Computed values

gas-phase oxidative addition Ir(acac)(cod) + N2H4 → Ir(acac)(NH2)2(cod), acac: acetylacetonate, cod: 1,5-cyclooctadiene by PBE0-D3(BJ)//ωB97X-D3(BJ) (remark: the same calculation in ωB97M-V missed its lab check on activation energies; spin-contaminated) => enthalpy of the singlet transition state relative to the separated reactants at 298 K 169.2 kJ/mol
third transition state in the aqueous cleavage of the Si-Si bond of Si(SiH3)(OH)2-SiH3 (a cluster model of silicon) by F⁻, 1 further explicit water, etchant at 1 mol/L, associative path; at this point: H transfer by ωB97M-V/SMD//B3LYP-D4 => IAO net charge q(Si) of the central atom 1.55 e, IAO partial charge of the leaving silicon atom -0.01 e
O vacancy near the interface of amorphous HfO₂ on single-layer WS₂, a-HfO₂ side, 5.1 Å from interface 2, site with 3 Hf nearest neighbors by HSE06+D3(BJ) (remark: one site in one model) => total spin magnetization in charge state 0 0.00 μB, smallest Hf-Hf interatomic distance across the vacant site (charge state 0) 3.44 Å
GaAs(111)A-2×2, otherwise clean, reaction AsH2C(CH3)3(g) + CH3* → AsHC(CH3)3* + CH4(g) (exchange with a surface group; the molecule's H atom bonds to the surface group's C atom, and the rest of the molecule stays on the surface) at a surface Ga atom, neighbouring As atom carrying H, lateral cell area 1.66 nm² by ωB97M-V//r²SCAN+rVV10 (remark: not checked against measurements) => ΔE_ads before reaction (negative if bound) -0.93 eV, net reaction energy including product desorption, from separated reactants to separated products -1.01 eV, ΔE_rxn from the separated reactants to the adsorbed products, prior to desorption -1.22 eV, energy cost of desorbing the gaseous product from the surface 0.22 eV
As vacancy close to the interface between Al₂O₃ and the As-terminated In₀.₅Ga₀.₅As(001) surface, 6.8 Å deep in In₀.₅Ga₀.₅As, measured from interface 1 (upper As-terminated (001) face of In₀.₅Ga₀.₅As against Al₂O₃), 2 Ga + 2 In neighbours by HISS (remark: one site in one model; one charge is only metastable; includes a wider rearrangement of the stack; the same calculation in HSE06 missed its lab check) => energy of the -1/-2 transition level relative to the valence-band edge of In₀.₅Ga₀.₅As 1.33 eV
amorphous SiO₂ with a free OH coverage of 1.4 per nm², ligand transfer O* + CF4 → O-CF3* + F*, which hands F to a top Si atom (originally bonded to 4 O), 1.45 nm² surface cell by HSE06-D3(BJ)//r²SCAN+rVV10 (remark: not checked against measurements; a lower path may exist; one patch of a glass that a learned potential made; the site is in a strained three-membered ring; the surface is metastable, as it has a lower form) => ΔE‡ relative to the adsorbed state 3.39 eV, ETS relative to the separated reactants 3.19 eV, reverse barrier 4.12 eV, highest overall barrier between any state and a later state on the energy profile 3.39 eV
Al(C₂H₅)F₂(ads) → AlF₂(ads) + C₂H₅(ads) on Ni₂Al₃(101̄1) with Al termination by harmonic transition-state theory on rev-vdW-DF2 (remark: this method missed its lab check on barriers) => log10 k_fwd (s⁻¹) at 200 °C 6.9, log10 k_fwd (s⁻¹) at 300 °C 7.9, log10 k_fwd (s⁻¹) at 400 °C 8.6, log₁₀(k_−1/s⁻¹), reverse step, per site with θ = 1 for each reacting adsorbate, T = 300 °C 9.6, log10 of the reactive sticking coefficient at 300 °C 0.0
Ge₄SeS₃ in P1̄, Ta at an interstitial site, ordered phase of the alloy by r²SCAN+rVV10 with HSE06 band edges (remark: a lower state may be missing; spin-orbit coupling matters here, and is left out; less sure for a partly filled d or f shell; a charge may not be stable; an unsure finite-size correction) => (+5/+4) thermodynamic transition level above the valence band edge 0.06 eV, (+5/+4) thermodynamic transition level below the conduction band edge 1.55 eV
Pca2₁ HfO₂ with 12.5% Ce on the cation sites, lattice-matched to the polar phase's (001) plane under -2% biaxial strain, own minimum-energy orientation, cation disorder from a single Hf₂₈Ce₄O₆₄ SQS by DFT (r2SCAN) (remark: not checked against measurements) => min(apc, bpc, cpc) 4.983 Å, intermediate edge length of the pseudocubic cell 5.183 Å, longest edge of the pseudocubic cell 5.313 Å
antipolar orthorhombic (Pbca) HfO2 with La on 6.25% of the cation sites and compensating vacancies on 1.56% of the O sites, clamped to the polar phase's (001) plane at +2% biaxial strain, in its own lowest orientation, one quasi-random Hf30La2O63 cell by DFT-LDA (remark: not checked against measurements) => min(apc, bpc, cpc) 4.903 Å, intermediate edge length of the pseudocubic cell 5.103 Å, longest edge of the pseudocubic cell 5.315 Å
amorphous In-Ga-O with In:Ga = 1:5, O atom (neighbours Ga at 1.78 Å (which has 4 O), Ga at 1.85 Å (5 O), Ga at 2.03 Å (5 O)), no defects, quench #3, broadening = 1 eV, energy calibrated to expt. ZnO peak by r²SCAN with a full core hole (remark: not checked against measurements; a learned potential made the glass) => peak absorption cross section at the oxygen K edge (1st peak out of 4) 1.07 Mb, O K-edge XAS peak cross-section (peak 2 of 4) 0.86 Mb, O K-edge XANES intensity at the top of peak 3 of 4 (as a cross section) 0.73 Mb, O K-edge XAS intensity at the top of peak 4 of 4 (as a cross section) 0.42 Mb
Ti(C₆H₆)₂(NH₃)* dissociation into Ti(C₆H₆)(NH₃)* and C₆H₆* on the N/Ti-terminated TiN(100) surface by optB88-vdW//rev-vdW-DF2 (remark: this method puts whole depositions too far uphill) => reaction energy relative to isolated adsorbed species, without coadsorbate interactions -0.83 eV